reaction Ru(acac)2(CO)2* → Ru(acac)2(CO)* + CO* on Ru(0001) precovered with 1.3 acac per nm², 1.59 nm² cell, acac: acetylacetonate / r2SCAN+rVV10//rev-vdW-DF2 (remark: the same calculation in rev-vdW-DF2 missed its lab check on clean surfaces' barriers; any barrier to entering the layer is left out) / energy of the activated complex relative to the reactant in the gas phase: -3.11 eV
zinc-blende GaAs [F-43m], interstitial O, in its lowest form at each charge / DD-r2SCAN / principal value of the isotropic elastic dipole tensor, P, for q = -2 and EF = E_VBM (positive = expansive): 3.6 eV
the gas-phase reaction Fe(C2H4)(CO)4 → Fe(C2H4)(CO)3 + CO / ωB97M-V//PBE0-D3(BJ) (remark: this method missed its lab check; unsure, as CCSD(T) disagrees; a ground state's spin is unsure) / BDE at 298 K: 127.0 kJ mol⁻¹ / ΔG_rxn at 298 K and 1 bar: 69 kJ mol⁻¹ / ΔG_rxn at 500 K and 1 bar: 30 kJ mol⁻¹ / ΔG_rxn at 700 K and 1 bar: -9 kJ mol⁻¹
Si₂N₂O/Si(001), Si atom (bonded to 2 O at 1.62 Å and 2 N at 1.73 to 1.78 Å; 4.2 Å into the amorphous Si2N2O from the interface) in a stack / r2SCAN ΔSCF on HSE06 geometries (remark: atoms' shifts narrowly missed their lab check; one small model of the interface; the frozen core made Si's shifts 12% too large in test molecules; includes this model's interface dipole) / Si 2p binding energy shift relative to the average inside the Si layer: 3.34 eV
diamond cubic Si [Fd-3m], Pt on Si's site next to interstitial O, charge -1, spin 1/2, about Cs symmetry, nucleus: Si with 1 Pt at 2.29 Å and 3 Si at 2.32 to 2.40 Å, 2.29 Å from the atom with the most spin / HSE06 (remark: sensitive to the k-mesh; rough, as it's sensitive to the k-mesh; the isotropic part lacks core polarization) / isotropic ²⁹Si hyperfine parameter A_iso: 21.1 MHz / anisotropic HF interaction constant b for ²⁹Si (defined by A∥ = a + 2b): -0.40 MHz
FeBr₂(CO)₂⁺ → FeBr₂(CO)⁺ + CO (gas phase) / ωB97M-V//ωB97X-D3(BJ) (remark: not checked against measurements; a ground state's spin is unsure) / fragmentation energy at 0 K: 0.94 eV
O in place of one Rh atom 2.3 Å below the Al/Rh-terminated RhAl(110) surface, O relaxes off the site / BEEF-vdW on rescaled rev-vdW-DF2 geometries (remark: the same calculation in rev-vdW-DF2 missed its lab check on pure metals; metastable, as the impurity lies over 1 eV lower away from the site) / energy to replace one rhodium atom with oxygen, using gaseous H₂O minus H₂ as the source and solid rhodium as the sink: 2.53 eV
gaseous Cr(CO)5⁺, doublet, cation of: pentacarbonylchromium / PBE0-D3(BJ)//ωB97X-D3(BJ) (remark: a ground state's spin is unsure) / Eel(quartet) − Eel(doublet): 0.03 eV
self-trapped holes (peroxide, charge state +2) in amorphous In-Zn-O (In:Zn = 5:1), on atoms within a few Å of an O site at the top of the valence band, originally bonded to Zn at 1.97 Å, Zn at 1.98 Å, In at 2.18 Å, Zn at 2.19 Å, In at 2.61 Å, Fermi level at the conduction band minimum, against the perfect film / r2SCAN (remark: a learned potential made the glass; not checked against measurements, and a related check on crystals missed; one site in one model; the holes would rather be in the valence band) / energy required to form the defect in charge state +2: 1.69 eV
the gas-phase oxidative addition Rh(C2H4)(acac) + CH3CH2I → Rh(C2H4)(C2H5)(acac)I, acac: acetylacetonate / PW6B95-D3(BJ)//ωB97X-D3(BJ) (remark: the same calculation in ωB97M-V missed its lab check on transition metals' reaction enthalpies) / enthalpy change from reactants to products at 298 K: -143.0 kJ mol⁻¹
amorphous Si3N4 with 4.3 F and 4.3 NH per nm², band of the Si-F stretch of F bonded to Si (the lower in wavenumber of 2 such; 4 modes per cell), cell covering 1.2 square nanometres / r2SCAN+rVV10 (remark: such values missed their lab check in r2SCAN+rVV10; one small patch, and a learned potential made the glass; less sure, as it couples to atoms that were held) / lower end of the band's harmonic frequency range: 848 cm-1 / harmonic vibrational frequency of the band's highest mode: 889 cm-1 / harmonic vibrational frequency for an electric field normal to the surface: 878 cm-1 / harmonic wavenumber for an electric field parallel to the surface: 871 cm-1
gaseous Si3Cl8⁺, doublet, cation of: octachlorotrisilane / ωB97X-D3(BJ) / zero-point energy EZP: 0.469 eV
gaseous RhF5I / ωB97M-V//ωB97X-D3(BJ) (remark: spin-contaminated; a ground state's spin is unsure) / energy of the quartet relative to the doublet: 0.1 kJ/mol
Zn in place of one Rh atom 4.0 Å below the Rh(110) surface / BEEF-vdW on rescaled rev-vdW-DF2 geometries (remark: the same calculation in rev-vdW-DF2 missed its lab check on pure metals; run without spin, though it may be magnetic) / substitution energy of Zn for Rh relative to bulk Zn and bulk Rh: -0.60 eV / impurity segregation energy, E(this site) − E(same site type 5.2 Å deep): -0.02 eV
ruthenium aluminide [Pm3̄m], substitutional Nb on the Al site at the [001](110) unstable stacking fault / r2SCAN (remark: this method probably overstates the magnetism) / magnetic moment of the niobium atom on the lattice site closest to the fault: 0.03 μ_B / local magnetic moment on Nb in the bulk-like region away from the fault: 0.00 μ_B
3C-SiC (F-43m) with As on 3.12% of the C sites (1.5×10²¹ cm⁻³), periodic array of neutral dopants, at the undoped r2SCAN lattice, no spin-orbit coupling / r2SCAN (remark: not checked against measurements) / energy shift on doping of the lowest component of the split conduction band minimum: -0.384 eV / spectral weight of the lowest level formed by splitting of the conduction band edge Ec: 33 % / shift with doping of the next-to-lowest level of the split conduction band minimum (CBM): 0.031 eV / CB-edge spectral weight in the 2nd-lowest split level: 66 %
amorphous In-Ga-Zn-O (In:Ga:Zn = 3:1:2), Ga atom (neighbours O at 1.83, 1.84 and 1.85 Å; H at 1.60 Å; nearest metal Ga at 3.10 Å; 1.6 Å from the defect) at an O vacancy holding two H (charge +2; as one H on metal and a hydroxyl; the missing O was bonded to 2 In and 1 Ga; nearest metals Ga at 1.8 Å, In at 2.2 Å, In at 2.4 Å, Ga at 3.4 Å and Zn at 3.5 Å) / r2SCAN ΔSCF (remark: not checked against measurements; a learned potential made the glass; without the cell's charged background, about 0.2 eV higher per unit of positive charge) / core-electron binding energy shift ΔCEBE of Ga 2p from the Ga mean in the defect-free film: 0.49 eV
amorphous form of Ga₂O₃, Ga atom (bonded to 4 O; 3.84 Å from the defect) at an O vacancy (charge +2; the missing O was bonded to 3 Ga; nearest metals Ga at 2.1 Å, Ga at 2.4 Å, Ga at 3.0 Å, Ga at 3.2 Å and Ga at 3.5 Å) / HSE06 on r2SCAN geometries (remark: such values missed their lab check; a learned potential made the glass; the structure isn't a minimum in HSE06; includes a lasting rearrangement of the glass) / ⁷¹Ga quadrupolar coupling constant C_Q: 33.9 MHz
Hdmap adsorbed on Ni-terminated δ-Ni2Si(100) (axes b < a < c), Hdmap: 1-dimethylamino-2-propanol / rev-vdW-DF2 (remark: this method missed its lab check) / adsorption energy E_ads (negative = bound): -1.79 eV / E_form using CH₄, H₂O, NH₃ and H₂ gases as references: 2.72 eV
amorphous In-Ga-Zn-O (In:Ga:Zn = 2:1:3), Ga atom (bonded to 4 O; 2.83 Å from the defect) at interstitial H (charge -1; as H on metal; nearest metals In at 1.7 Å, Ga at 2.6 Å, Zn at 2.7 Å, Ga at 2.8 Å and Zn at 3.1 Å) / r2SCAN (remark: such values missed their lab check; a learned potential made the glass; usually not the lowest form at this charge; includes a lasting rearrangement of the glass) / ⁷¹Ga quadrupolar coupling constant C_Q: 16.5 MHz / quadrupole asymmetry parameter η: 0.66
gaseous PdO, name: palladium monoxide / B2GP-PLYP-D3(BJ)//ωB97X-D3(BJ) (remark: not checked against measurements; spin-contaminated) / electron affinity at the fixed neutral geometry: 1.31 eV / adiabatic electron affinity EA_ad: 1.33 eV / vertical detachment energy of the anion: 1.33 eV
gaseous butyrolactone, name: γ-butyrolactone / ωB97M-V//ωB97X-D3(BJ) / O 2p weight in the hole orbital created by vertical ionization: 80 % / C 2p weight in the hole orbital created by vertical ionization: 15 % / root-mean-square (RMS) radius of the orbital from which the electron is removed in vertical ionization: 1.5 Å
the gas-phase reaction Mg(iBu)2 → Mg(iBu) + iBu / a collision-limit estimate on CCSD(T)//PBE0-D3(BJ) (remark: not checked against measurements) / log10 k∞ (s⁻¹), upper bound, 200 °C: -7.7 / log10 k∞ (s⁻¹), upper bound, 300 °C: -2.8 / log10 k∞ (s⁻¹), upper bound, 400 °C: 0.6
polar orthorhombic (Pca21) ZrO2 with Ge on 3.12% of the cation sites and uncompensated vacancies on 3.12% of the O sites, stress-free, one quasi-random Zr31GeO62 cell, uniform polarization reversal with the polar and spacer layers swapping roles / r2SCAN (remark: not checked against measurements) / energy barrier for polarization reversal: 32.7 meV per formula unit / energy of the polarization-reversed state with respect to the starting state, for a fixed dopant arrangement: 10.4 meV per formula unit / half of the polarisation reversal 2P_s along the c-axis: 49.1 μC cm⁻²
amorphous InGaZnO4, In atom (bonded to 5 O; 3.82 Å from the defect) at interstitial H (charge -1; as H on metal; nearest metals Zn at 1.7 Å, Zn at 1.7 Å, Zn at 2.6 Å, Zn at 2.8 Å and Zn at 3.3 Å) / HSE06 on r2SCAN geometries (remark: such values missed their lab check, which had only other elements; a learned potential made the glass; usually not the lowest form at this charge; includes a lasting rearrangement of the glass) / quadrupole coupling constant C_Q of ¹¹⁵In: -225 MHz
N-terminated rock-salt TiN(111) / Al-terminated θ-CuAl2(110) junction, lower crystal first, 19:7 ratio of surface cells, max. strain 1.4%, 10° between close-packed directions of adjacent crystals / RPBE (remark: the same calculation in r2SCAN missed its lab check; an idealized interface; a layer is distorted or partly rebuilt; a lower structure may exist) / Wad (CuAl₂ on TiN): 1.97 J m-2
few-layer MoSe₂ (N = 3) with AbA CaC AcA stacking order, stacking order: bottom → top, anions: uppercase / r2SCAN+rVV10 (remark: not checked against measurements) / Ev(Γ) vs. top-surface vacuum level: -5.270 eV / contribution of layer 1 from the bottom to the valence band maximum: 26 % / contribution of layer 2 from the bottom to the valence band maximum: 57 % / contribution of layer 3 from the bottom to the valence band maximum: 17 % / E_CBM(0.56 Γ→K) − E_vac (top side): -4.079 eV / layer 1 contribution to the CBM (layers counted from the bottom): 17 %
gas-phase reaction SiH(NMe2)3 + H2O → SiH(NMe2)2(OH) + HNMe2 / PBE0-D3(BJ) (remark: not checked against measurements) / reaction enthalpy change, ΔH_rxn (298 K): -38.0 kJ mol⁻¹ / entropy of reaction, ΔS_rxn (T = 298 K, P = 1 bar): 33 J/(mol K)
cleavage of the Si–H bond in SiH(SiH₃)₂-H (Si cluster model) by aqueous HF₂⁻, 2 additional explicit H₂O, etchant at 1 mol L⁻¹, associative reaction path / ωB97M-V/C-PCM//B3LYP-D4 (remark: this method missed its lab check; the change with temperature is unreliable) / log10 k (Eyring, per bond, k in s⁻¹, 80 °C, 1 M etchant): 0.0
AlSb [F-43m], Ge on Al's site, charge +1, no free-carrier scattering / PBEsol (partly with r2SCAN force constants) + T-matrix and Boltzmann transport (remark: the same calculation in r2SCAN missed its lab check on dopants that give free carriers; the defect's scattering is probably a little low) / critical defect concentration for a 10% drop in κL at 300 K: 3.6e+19 cm⁻³ / critical defect concentration for a 50% drop in κL at 300 K: 5.4e+20 cm⁻³
amorphous In-Zn oxide (In:Zn = 1:3), Zn atom (neighbours O at 1.97, 1.99 and 2.03 Å; H at 1.59 Å; nearest metal Zn at 2.75 Å; 1.59 Å from the defect) at an O vacancy holding one H (charge -1; as H on metal; the missing O was bonded to 1 In and 3 Zn; nearest metals Zn at 1.5 Å, Zn at 1.7 Å, Zn at 1.8 Å, Zn at 2.6 Å and Zn at 2.9 Å) / HSE06 on r2SCAN geometries (remark: such values missed their lab check; a learned potential made the glass; metals trap two of the electrons, and in HSE06 such forms are almost never as stable as charge +1) / ⁶⁷Zn quadrupole coupling C_Q (eQV_zz/h): -24.2 MHz / quadrupole asymmetry parameter η: 0.15
rutile TiO2 with 1 Sn for Ti in 8 formula units, (110) film at 0% biaxial strain, space group C2/m, the ideal rutile cell's axes a ≤ b / LDA (remark: not checked against measurements) / cell parameter a: 4.577 Å / lattice constant b: 4.577 Å / cell parameter along the c axis: 2.953 Å / volume per formula unit: 30.93 Å³